DFT results

The band of the C-O stretch of CO bonded to Ru (the lower in wavenumber of 2 such; one mode per cell) at the reacting site before the step O-Ru(C5H5)(CO)2* + H2O → O-Ru(OH)(CO)2* + CpH (earlier: RuCpEt(CO)2 binds at O-H and loses Et as C2H6) on α-cristobalite SiO₂(101) with a single-silanol density of 4.9 nm⁻² (slab model with a cell area of 1.6 nm²) was studied in DFT (PBEsol) (remark: such values missed their lab check in r2SCAN+rVV10), where its harmonic wavenumber equals 1995 cm-1.